* orthorhombic cobalt silver silicide CoAgSi₂ in Pmc2₁: DFT (r2SCAN) density of states within about 0.2 eV of the Fermi level 0.348 states/eV per atom
* orthorhombic cadmium iron oxide CdFeO₂ in Pmmm: DFT-PBEsol (remark: doubtful: it includes the strain energy of another functional's geometry) formation energy -0.80 eV/atom
* monoclinic gallium aluminum antimonide GaAl₄Sb₅ in Cm, -2.4% biaxial strain in the (100) plane: DFT-PBE hole mass (harmonic mean over directions) 0.147 m_e, energy relative to the unstrained cell 11.25 meV/atom, mean in-plane stress, positive in tension -2.539 GPa
* BiCl in C2/m: PET-OMAD-S+D3(BJ) (machine-learned potential) (remark: doubtful: it relaxed to a cell whose proportions differ from the given one's by over 8%) volume 28.0 Å³/atom
* monoclinic hafnium titanium niobium nitride Hf₂Ti₃NbN₆ in C2/m: DFT (r2SCAN) lattice constant a 16.06 Å, lattice constant b 3.100 Å, lattice constant c 5.350 Å, density 8.954 g/cm³, mean distance to the nearest neighbour 2.168 Å, β of the conventional cell 109.3 °
* BiF3 in Fm-3m: DFT-PBE calculated smallest direct gap 4.102 eV
* monoclinic Sb₂AsPF in C2/m, -1% biaxial strain in the (001) plane: PBE+D3(BJ) lattice constant a 10.79 Å, lattice constant b 3.878 Å, lattice constant c 11.32 Å, density 5.709 g/cm³, mean distance to the nearest neighbour 2.375 Å, shortest distance from As to its first shell of neighbours 2.465 Å
* Mo4SeTe7 in Pm, +1% uniaxial strain along [100], other dimensions held: PBE+D3(BJ) density of states within about 0.4 eV of the Fermi level 0.380 states/eV per atom, energy relative to the unstrained cell 0.921 meV/atom, uniaxial stress, positive in tension 1.438 GPa